Calculated properties

crystal & system & theory & remark & result \\
\hline
H-adsorbed Ru(10-10) (θ = 2.2 H/nm², initially adsorbate-free surface) & removal of one surface atom as Ru(g), 0.92 nm² cell & rev-vdW-DF2//r2SCAN+rVV10 & not checked against measurements; an upper bound; its electronic state is in doubt; r2SCAN+rVV10's magnetism here may be an artefact & ΔE$_{removal}$ at the most favorable site found, with any ligands drawn from the surface 8.28 eV \\
rutile germanium oxide & W substitutional on Ge ($\mathrm{W_{Ge}}$), charge +1, spin 1/2, about D2h symmetry, nucleus: Ge with 6 O at 1.85 to 1.92 Å, 2.95 Å from the atom with the most spin, mean of 2 alike & DD-PBE0 on HSE06 geometries & - & N↑ − N↓ in the atom's Voronoi cell 0.021 electrons \\
amorphous In-Ga-Zn oxide (In:Ga:Zn = 1:1:4) & O atom (bonded to 1 Ga and 2 Zn at 1.84 to 2.01 Å), defect-free, quenched sample 5 & HSE06 on r2SCAN geometries & such values missed their lab check; a learned potential made the glass & ¹⁷O quadrupolar coupling constant C_Q 5.40 MHz \\
w-aluminum nitride & complex formed by a Ca substitutional on Al and a vacant N site ($\mathrm{Ca_{Al}}$–$\mathrm{Va_{N}}$), in its lowest form at each charge & DFT (r2SCAN) & not checked against measurements & transition level ε(2+/+) measured from the VBM 0.86 eV; rate of change with pressure of E$_T$ − E$_V$ for the (+2/+1) level -13 meV/GPa; rate of change with pressure of E$_C$ − E$_T$ for the (+2/+1) level 55 meV/GPa \\